Computed values

- Hf2SbS in #160: MACE-MPA-0 (machine-learned potential) bulk modulus 112 GPa
- Na5F4Br in #87: PET-MAD-S 1.6 (machine-learned potential) bulk modulus 38 GPa
- MoAu8 in I4/mmm: PET-OMat-S (machine-learned potential) bulk modulus 135 GPa
- YCrF6 in #225: PBEsol bulk modulus 95 GPa
- AgSnF3 in P1: PBEsol bulk modulus 34 GPa
- ordered MgSe0.5Te0.5 in #166: PBEsol bulk modulus 57 GPa
- GaAl2P3 in #71: r2SCAN bulk modulus 105 GPa
- ScYAuAg in F-43m: PET-OMAD-S (machine-learned potential) bulk modulus 88 GPa
- Sc4BiAs2Te in #65: PBEsol bulk modulus 79 GPa
- Ti6W3NiPd2 in #71: EAM (force field) bulk modulus 176 GPa
- ZnScZr2 in #99: PBEsol bulk modulus 87 GPa
- InGa2BAs4 in R3m: HSE06 bulk modulus 75 GPa
- VNb5N6 in P-62m: PET-OMat-S (machine-learned potential) bulk modulus 322 GPa
- Au2HgSiS2Se2 in #5: PET-OMat-S (machine-learned potential) bulk modulus 8 GPa
- Y3ScS4 in #221: r2SCAN bulk modulus 101 GPa
- KPN2 in #227: PET-MAD-S 1.6 (machine-learned potential) bulk modulus 182 GPa
- Ti2RuPtGa2 in #187: PBEsol bulk modulus 184 GPa
- RuCu3 in #139: PBEsol bulk modulus 204 GPa
- Fe6Sn3Si2Ge in Immm: PBEsol bulk modulus 190 GPa
- ordered Mg0.8Zn0.2Se in #87: SevenNet-l3i5 (machine-learned potential) bulk modulus 67 GPa
- PbSiCSn in #156: HSE06 bulk modulus 59 GPa
- BaZnGa in #187: HISS bulk modulus 34 GPa
- SrPt2Al9 in #191: PBEsol bulk modulus 87 GPa
- GaAlBP3 in #20: PBEsol bulk modulus 105 GPa